Simulation summary

[DFT (r2SCAN)] AlP2Ti6 [P-62m]: Drude plasma frequency = 2.28 eV, root-mean-square Fermi velocity = 2.91 ×10⁵ m/s, figure of merit ρ_0λ = 28.1 ×10⁻¹⁶ Ω m², smallest intraband plasma frequency = 1.83 eV, maximum plasma frequency = 2.99 eV, ρ_0λ along the best axis = 16.5 ×10⁻¹⁶ Ω m²
[DFT (r2SCAN)] ordered Sr0.5Ca1.5Zn [P4mm]: Drude plasma frequency = 4.05 eV, root-mean-square Fermi velocity = 5.06 ×10⁵ m/s, figure of merit ρ_0λ = 17.4 ×10⁻¹⁶ Ω m², smallest intraband plasma frequency = 3.88 eV, maximum plasma frequency = 4.13 eV, ρ_0λ along the best axis = 16.7 ×10⁻¹⁶ Ω m²
[r2SCAN+rVV10] SrTe6Y5 [C2/m]: Drude plasma frequency = 3.86 eV, root-mean-square Fermi velocity = 5.92 ×10⁵ m/s, figure of merit ρ_0λ = 20.8 ×10⁻¹⁶ Ω m², smallest intraband plasma frequency = 3.37 eV, maximum plasma frequency = 4.34 eV, ρ_0λ along the best axis = 17.0 ×10⁻¹⁶ Ω m²
[r2SCAN+rVV10] AsLa3N [C2/m]: Drude plasma frequency = 1.53 eV, root-mean-square Fermi velocity = 2.34 ×10⁵ m/s, figure of merit ρ_0λ = 53.7 ×10⁻¹⁶ Ω m², smallest intraband plasma frequency = 1.15 eV, maximum plasma frequency = 1.70 eV, ρ_0λ along the best axis = 43.5 ×10⁻¹⁶ Ω m²
[DFT (r2SCAN)] CuTaTi2 [P4/mmm]: Drude plasma frequency = 3.70 eV, root-mean-square Fermi velocity = 2.80 ×10⁵ m/s, figure of merit ρ_0λ = 11.0 ×10⁻¹⁶ Ω m², smallest intraband plasma frequency = 2.90 eV, maximum plasma frequency = 4.05 eV, ρ_0λ along the best axis = 9.59 ×10⁻¹⁶ Ω m²
[DFT (r2SCAN)] Al3Sc5Sr [P63/mcm]: Drude plasma frequency = 2.14 eV, root-mean-square Fermi velocity = 2.21 ×10⁵ m/s, figure of merit ρ_0λ = 26.6 ×10⁻¹⁶ Ω m², smallest intraband plasma frequency = 1.79 eV, maximum plasma frequency = 2.71 eV, ρ_0λ along the best axis = 15.6 ×10⁻¹⁶ Ω m²
[DFT (r2SCAN)] C2SSeTi4 [P-6m2]: Drude plasma frequency = 2.53 eV, root-mean-square Fermi velocity = 3.67 ×10⁵ m/s, figure of merit ρ_0λ = 32.9 ×10⁻¹⁶ Ω m², smallest intraband plasma frequency = 2.27 eV, maximum plasma frequency = 2.66 eV, ρ_0λ along the best axis = 29.5 ×10⁻¹⁶ Ω m²
[DFT (r2SCAN)] Cu5NiPt6 [P2/m]: Drude plasma frequency = 5.52 eV, root-mean-square Fermi velocity = 4.92 ×10⁵ m/s, figure of merit ρ_0λ = 9.80 ×10⁻¹⁶ Ω m², smallest intraband plasma frequency = 5.04 eV, maximum plasma frequency = 5.94 eV, ρ_0λ along the best axis = 8.15 ×10⁻¹⁶ Ω m²
[DFT (r2SCAN)] Mg3Cd [P63/mmc]: Drude plasma frequency = 5.99 eV, root-mean-square Fermi velocity = 9.97 ×10⁵ m/s, figure of merit ρ_0λ = 14.4 ×10⁻¹⁶ Ω m², smallest intraband plasma frequency = 5.74 eV, maximum plasma frequency = 6.12 eV, ρ_0λ along the best axis = 14.1 ×10⁻¹⁶ Ω m²
[DFT (r2SCAN)] h-Al2Ti: Drude plasma frequency = 3.44 eV, root-mean-square Fermi velocity = 4.44 ×10⁵ m/s, figure of merit ρ_0λ = 19.9 ×10⁻¹⁶ Ω m², smallest intraband plasma frequency = 2.92 eV, maximum plasma frequency = 3.97 eV, ρ_0λ along the best axis = 15.7 ×10⁻¹⁶ Ω m²
[DFT (r2SCAN)] AgCuPd2 [R3m]: Drude plasma frequency = 6.26 eV, root-mean-square Fermi velocity = 6.69 ×10⁵ m/s, figure of merit ρ_0λ = 9.25 ×10⁻¹⁶ Ω m², smallest intraband plasma frequency = 5.47 eV, maximum plasma frequency = 6.62 eV, ρ_0λ along the best axis = 7.80 ×10⁻¹⁶ Ω m²
[DFT (r2SCAN)] As2Co2La [P4/nmm]: Drude plasma frequency = 3.65 eV, root-mean-square Fermi velocity = 4.07 ×10⁵ m/s, figure of merit ρ_0λ = 16.0 ×10⁻¹⁶ Ω m², smallest intraband plasma frequency = 2.12 eV, maximum plasma frequency = 4.21 eV, ρ_0λ along the best axis = 12.2 ×10⁻¹⁶ Ω m²